DFT results

| Crystal | Space group | Functional | Result |
|---|---|---|---|
| SrAu$_3$Ge | I4mm | r2SCAN | V$_{zz}$(Sr) -1.77 ×10²¹ V/m²; Sr-site field-gradient asymmetry parameter 0.00; magnitude of C$_Q$(Sr) 13.0 MHz; highest pure quadrupole resonance frequency of strontium 2.17 MHz; V$_{zz}$(Ge) 0.86 ×10²¹ V/m²; Ge-site field-gradient asymmetry parameter 0.00 |
| CaNi$_2$B$_2$ | C2/c | r2SCAN | V$_{zz}$(Ca) 2.46 ×10²¹ V/m²; Ca-site field-gradient asymmetry parameter 0.19; magnitude of C$_Q$(Ca) 2.43 MHz; highest pure quadrupole resonance frequency of calcium 0.519 MHz; V$_{zz}$(Ni) 3.29 ×10²¹ V/m²; Ni-site field-gradient asymmetry parameter 0.52 |